DFT results

clean (100)-oriented TiN surface, reaction C2H3O2* + H2O → AcOH + OH* at a full inhibitor layer of acetic acid (bound by AcOH → C2H3O2* + ½ H2; 5.6 per nm²), 1.78 nm² cell, gas at 10 Pa by transition-state theory on r²SCAN+rVV10 (remark: this method missed its lab check on layers' densities and losses) => Arrhenius activation energy of the gaseous product's desorption step, 250 °C 0.91 eV, lg(A/s⁻¹), desorption of the gaseous product, T = 250 °C 17.6, common logarithm of k_des in s⁻¹ for the volatile product at 250 °C 8.9